Formula & System & Theory & Effective mass of electrons [m_0] \\
\hline
clinoenstatite-type magnesium metagermanate & uniaxial [001] strain of +2.4% & DFT (LDA) & 0.35 \\
perovskite rubidium manganese fluoride & - & DFT (LDA) & 0.45 \\